Formula  Theory  First reactant's reacting Ta–C bond length [Å]  BO_Mayer(Ta–C) of the reacting bond in reactant 1  q(Ta) (Hirshfeld, reactant 1) [e]  Length of the reacting Al–H bond in the second reactant [Å]  Al-H Mayer BO (reacting bond, reactant 2)  Hirshfeld charge on Al in the second reactant [e]
gas-phase ligand exchange TaCp(CO)4 + AlH3 → TaH(CO)4 + AlH2Cp  ωB97X-D3(BJ)  2.39  1.89  0.17  1.59  0.95  0.49